{"compound": "clean molybdenum (110) versus OH-terminated amorphous Ta2O5 (4.7 OH/nm²)", "system": "initial uptake of MoCl5 after the inhibitor 3-hexyne (100 Pa; a layer with a one-molecule gap in each cell wherever it stays), under 10 Pa of precursor", "method": "transition-state theory on rev-vdW-DF2//r2SCAN+rVV10 (no better than guessing on published processes)", "remark": "this method missed its lab check on sticking probabilities; first steps on ideal surfaces, not a film's selectivity; one patch of a glass that a learned potential made; the slab has a lower form; this approach missed its lab check on selectivity; uptake on Mo(110) may be too high; uptake on Ta2O5 may be too high", "log10[uptake rate on Mo(110) / uptake rate on Ta2O5] at 250 °C": 0.0, "log10[uptake rate on Mo(110) / uptake rate on Ta2O5] at 400 °C": 0.0, "log10[uptake rate on Mo(110) / uptake rate on Ta2O5] at 550 °C": 0.0}